AgGaSe₂ in P4₂/m by r²SCAN → compression modulus 9 GPa [observed: AgGaSe2 (chalcopyrite, I-42d): bulk modulus 59.8 GPa]
AuGeAs₂ in C2/m by PBEsol → compression modulus 80 GPa
CsRbV2N4 in F-43m by SevenNet-0 (machine-learned potential) → compression modulus 105 GPa
Ga₂Ge₂O₇ in C2/m by PBEsol → compression modulus 156 GPa
Ti₃SnO₈ in C222 by PBEsol → compression modulus 183 GPa
I8Br3Cl in P1 by rVV10 → compression modulus 13 GPa
Cd₃HgZn₂Se₆ in Cm by Stillinger-Weber (force field) → compression modulus 58 GPa
InGa₅BP₇ in R3m by PET-OMAD-S (machine-learned potential) → compression modulus 81 GPa
Sn₆Si₅Ge in Cm by HSE06 → compression modulus 64 GPa
Al₅As₄Sb in I4̄m2 by r²SCAN → compression modulus 71 GPa
Mg₃CuAg₂ in P4/mmm by PBEsol → compression modulus 74 GPa
Au4Pb4BiSb3 in P-43m by HSE06 → compression modulus 67 GPa
InAl2NP2 in I-4m2 by PBEsol → compression modulus 98 GPa
LuNbS₄ in C2/c by SevenNet-l3i5 (machine-learned potential) → compression modulus 70 GPa
LuYTa₂O₈ in P2 by PBEsol → compression modulus 154 GPa
Hf2Pt2ZnHg in C2/m by SevenNet-l3i5 (machine-learned potential) → compression modulus 146 GPa
SiO2 in Ama2 by r²SCAN → compression modulus 26 GPa [observed: SiO2 (amorphous, fused quartz): bulk modulus 36.5 GPa]
Ca2P2O7 in C2/m by BEEF-vdW → compression modulus 86 GPa
SrNa₂SiSSe₃ in Cm by MACE-MPA-0 (machine-learned potential) → compression modulus 27 GPa
AlNbO₄ in I4̄m2 by PET-OMat-S+D3(BJ) (machine-learned potential) → compression modulus 173 GPa
Cd3Hg2S4Te in Imm2 by Stillinger-Weber (force field) → compression modulus 59 GPa
HfZrTa₂N₄ in Pmm2 by MACE-MPA-0 (machine-learned potential) → compression modulus 310 GPa
KTlGeCl₆ in F4̄3m by PBEsol → compression modulus 18 GPa
HfZr₃V₄N₄ in I4mm by PBEsol → compression modulus 236 GPa